DFT results

We ran r²SCAN on HfSeTe in P3m1 and found that its mean density of states in a window of roughly ±0.2 eV centred on E$_F$ is 0.137 states/eV per atom.

We ran GGA-PBE on the (10$\bar{1}$0) surface of MnNiTe$_2$ in P$\bar{3}$m1 (3.5 Å film) and found that its mean density of states in a window of roughly ±0.2 eV centred on E$_F$ is 0.698 states/eV per atom, its spin polarisation of the electronic states near the Fermi level is -23.61 % and its maximum atom-resolved spin moment is 3.938 Bohr magnetons.

When a (110) film of Li$_2$GaPTe (about 10 Å thick (on the ordered crystal's own axes), with Ag for the outermost Li) is calculated with r²SCAN (remark: doubtful), the mean density of states in a window of roughly ±0.2 eV centred on E$_F$ is 0.317 states/eV per atom.

When the (001) surface of PdSb2 in Pa-3 (9.7 Å film) is calculated with vdW-DF-C09, the mean density of states in a window of roughly ±0.2 eV centred on E$_F$ is 0.427 states/eV per atom.

When the (0001) surface of hexagonal close-packed Zr (15.4 Å film) is calculated with SCAN, the mean density of states in a window of roughly ±0.2 eV centred on E$_F$ is 1.151 states/eV per atom.

When the (11-20) surface of NiFe in R-3m (5.0 Å film) is calculated with GGA-PBE, the mean density of states in a window of roughly ±0.2 eV centred on E$_F$ is 1.112 states/eV per atom, the spin polarisation of the electronic states near the Fermi level is -66.79 % and the maximum atom-resolved spin moment is 2.961 Bohr magnetons.

When the (10$\bar{1}$0) surface of TiVC$_2$ in R$\bar{3}$m (3.5 Å film) is calculated with GGA-PBE, the mean density of states in a window of roughly ±0.2 eV centred on E$_F$ is 0.424 states/eV per atom.

We ran GGA-PBE on IrPt in Pmmn and found that its mean density of states in a window of roughly ±0.2 eV centred on E$_F$ is 1.113 states/eV per atom and its mean Fermi velocity ⟨v$_F$⟩ is 3.980 10⁵ m/s.

When VNiSi in F$\bar{4}$3m is calculated with GGA-PBEsol, the mean density of states in a window of roughly ±0.2 eV centred on E$_F$ is 1.327 states/eV per atom, the mean Fermi velocity ⟨v$_F$⟩ is 1.419 10⁵ m/s, the spin polarisation of the electronic states near the Fermi level is 78.58 %, the modulus of rigidity (Hill average) is 80.11 GPa, the Hill Young's modulus E$_H$ is 209.8 GPa and the elastic modulus C$_{11}$ is 269.7 GPa.

When the (010) surface of NbMo in Cmmm (4.6 Å film) is calculated with GGA-PBE, the mean density of states in a window of roughly ±0.2 eV centred on E$_F$ is 1.187 states/eV per atom.

When the (10$\bar{1}$0) surface of SnGe in P6$_3$/mmc (14.2 Å film) is calculated with GGA-PBE (remark: doubtful), the mean density of states in a window of roughly ±0.2 eV centred on E$_F$ is 0.583 states/eV per atom.

We ran AM05 on NiRu in P4/mmm and found that its mean density of states in a window of roughly ±0.2 eV centred on E$_F$ is 1.323 states/eV per atom and its mean Fermi velocity ⟨v$_F$⟩ is 3.846 10⁵ m/s.

We ran GGA-PBE on the (100) surface of AuSn2Sb2 in Aea2 (6.6 Å film) and found that its mean density of states in a window of roughly ±0.2 eV centred on E$_F$ is 0.589 states/eV per atom.

When RhCo in R$\bar{3}$m is calculated with GGA-PBE, the mean density of states in a window of roughly ±0.2 eV centred on E$_F$ is 1.465 states/eV per atom, the mean Fermi velocity ⟨v$_F$⟩ is 3.486 10⁵ m/s, the spin polarisation of the electronic states near the Fermi level is -33.87 % and the maximum atom-resolved spin moment is 1.935 Bohr magnetons.

When the (11-20) surface of NiAuCu2In2 in P3m1 (4.4 Å film) is calculated with DFT-LDA, the mean density of states in a window of roughly ±0.2 eV centred on E$_F$ is 0.422 states/eV per atom.

We ran GGA-PBE on the (001) surface of Ta2NbC3 in Immm (19.0 Å film) and found that its mean density of states in a window of roughly ±0.2 eV centred on E$_F$ is 0.387 states/eV per atom.